Calculated properties

rev-vdW-DF2 predicts that the reaction RuCp(CO)2* → RuCp(CO)* + CO* on Ru(10-11) (remark: this method missed its lab check) has an activation energy (Ea) relative to the adsorbed reactant state of 0.17 eV.